First-principles data

Formula	Space group	Case	Method	Remark	Result
monoclinic Al$_{8}$PAs$_{3}$Sb$_{4}$	Pm	In-on-Al substitution (site 7 of 8), 1 in every 16 substituted	optB86b-vdW	doubtful: it includes the strain energy of another functional's geometry	substitution energy 0.6 eV
orthorhombic V$_{3}$Ni$_{5}$	Pbam	neutral Ni vacancy (site 1 of 3), Ni-rich environment, 32 atoms per supercell	r²SCAN	-	formation energy E$_{f}$ 2.1 eV
monoclinic InGaS$_{2}$	C2/c	-	GGA-PBEsol	-	mean atomic volume 23 A^3/atom
rhombohedral MoCo$_{2}$Si$_{3}$	R3m	-	GGA-PBEsol	-	theoretical bandgap energy 0.2 eV
L12 PdCu$_{3}$	Pm$\bar{3}$m	Li-on-Cu substitution, doped with 4.17% lithium	r²SCAN	-	electronic density of states near the Fermi level (within about 0.4 eV) 0.344 states/eV per atom
tetragonal Ti$_{3}$FeRh$_{2}$	P4/mmm	(101) surface, film thickness 5.6 Å	GGA-PBEsol	-	work function 3.8 eV
orthorhombic Zr$_{8}$Cr$_{2}$FePt	C222	-	optPBE-vdW	doubtful	largest atomic spin magnetic moment 0.362 Bohr magnetons
BaPt4Al6	P-6m2	-	r²SCAN	-	a 7.348 Å; c lattice constant 4.129 Å
monoclinic Hf$_{2}$ZrTiSe$_{8}$	C2/m	-	HSE12s	-	theoretical lowest direct band-gap energy E$_{dir}$ 0.738 eV
monoclinic Fe$_{3}$Si$_{4}$	C2/m	(010) surface, film thickness 3.6 Å	HSE	doubtful: it includes the strain energy of another functional's geometry	specific surface energy 1.4 J/m2
hexagonal BaCuSb	P6$_{3}$/mmc	(11$\bar{2}$0) surface, film thickness 4.5 Å	N12	doubtful: it includes the strain energy of another functional's geometry	specific surface energy 0.5 J/m2
hexagonal K$_{2}$NaBi	P6$_{3}$/mmc	(10$\bar{1}$0) surface, film thickness 14.8 Å	LDA	-	work function 2.7 eV
rhombohedral Na$_{2}$Li$_{2}$PbSb$_{2}$	R$\bar{3}$m	(10$\bar{1}$1) surface, film thickness 8.4 Å	PBEsol+D3(BJ)	-	CBM depth below vacuum 3.3 eV
V2TiMoO8	Immm	-	r2SCAN+D3(BJ)-ATM	-	electronic density of states near the Fermi level (within about 0.4 eV) 0.382 states/eV per atom; spin polarization near the Fermi level 97.51 %; largest atomic spin magnetic moment 1.234 Bohr magnetons
rhombohedral cadmium dichloride (CdCl$_{2}$)	R$\bar{3}$m	nanosheet, 1 ML	HSE06@PBE	-	CBM depth below vacuum 3.6 eV
orthorhombic In$_{2}$GaAl$_{3}$Sb$_{6}$	Pmm2	neutral Al vacancy (site 2 of 2), periodic cell with 48 atoms	r²SCAN	-	theoretical largest energy gap near the Fermi level 0.660 eV; theoretical energy of the lowest unoccupied state relative to the highest occupied state 0.000 eV
hexagonal Au$_{5}$Al	P$\bar{6}$2m	-	MACE-MPA-0 (machine-learned potential)	-	shear modulus (VRH average) 14.29 GPa; VRH-averaged elastic modulus E 41.40 GPa; elastic stiffness constant C$_{11}$ 143.1 GPa; elastic stiffness constant C$_{12}$ 121.1 GPa; elastic stiffness constant C$_{13}$ 125.7 GPa; elastic stiffness constant C$_{33}$ 180.6 GPa
Hg2Zn3Te5	Cm	-	EV93	-	reciprocal of the direction-averaged inverse hole effective mass 0.165 m0
tetragonal RbLiCl$_{2}$	P4/nmm	(100) surface, film thickness 4.7 Å	GGA-PBEsol	-	CBM depth below vacuum 1.6 eV
trigonal RuCd$_{2}$C$_{6}$N$_{6}$	P$\bar{3}$1m	-	RS-DDH	-	theoretical largest energy gap near the Fermi level 4.971 eV; theoretical energy of the lowest unoccupied state relative to the highest occupied state 4.971 eV
monoclinic NbW$_{4}$S$_{10}$	Cm	nanosheet, 1 ML	r²SCAN	-	electronic density of states near the Fermi level (within about 0.2 eV) 0.236 states/eV per atom
dhcp iron(I) hydride	-	Co-on-Fe substitution (site 1 of 2), doped with 6.25% cobalt	TM	-	electronic density of states near the Fermi level (within about 0.4 eV) 0.496 states/eV per atom; spin polarization near the Fermi level -49.58 %; total magnetic moment per cell 35.3 Bohr magnetons; largest atomic spin magnetic moment 2.443 Bohr magnetons
hexagonal NbCo	P6$_{3}$/mmc	neutral Nb vacancy (6-fold site), periodic cell with 36 atoms	HSE	-	electronic density of states near the Fermi level (within about 0.4 eV) 0.696 states/eV per atom
rhombohedral vanadium(IV) telluride (VTe$_{2}$)	R3m	nanosheet, number of layers: 4	LDA	-	net magnetic moment μ 0.2 μB/atom